First-principles data

| crystal | symmetry | method | remark | net magnetization [μB/atom] |
|---|---|---|---|---|
| VCo4H5 | I4/m | r²SCAN | - | 0.21 |
| FeGa3 | P2/c, #13 | r²SCAN | - | 0.00 |
| NiGeWO6 | P321, #150 | r2SCAN+U | the magnetic order is undecided | 0.07 |
| Li2NiAlCrO5 | R3m, #160 | r2SCAN+U | - | 0.20 |
| RbTl2Fe3O6 | P21, #4 | r2SCAN+rVV10 | - | 0.00 |
| SrYGaTe4 | I4/mcm, #140 | r²SCAN | - | 0.00 |
| AlMo3O6 | Pna21, #33 | r²SCAN | - | 0.00 |
| KNaSiF6 | Pna21, #33 | r²SCAN | - | 0.00 |
| (ClO2)Sc4Ge4OF27 | P1 | r2SCAN+rVV10 | - | 0.00 |
| Ta4WFe | P-3m1 | r²SCAN | - | 0.00 |
| Zr2AuIn2 | I41/amd, #141 | r²SCAN | the magnetic order is undecided | 0.06 |
| In2MoO5 | P21/c | r2SCAN+U | the magnetic order is undecided | 0.25 |
| GaTi3O6 | I-42d | r2SCAN+U | - | 0.00 |
| SrCa3Ti3VN8 | P21/m | r²SCAN | - | 0.00 |
| RuSiO4 | I-4 | r²SCAN | - | 0.00 |
| VCoRuSi | P4/nmm | r²SCAN | - | 0.50 |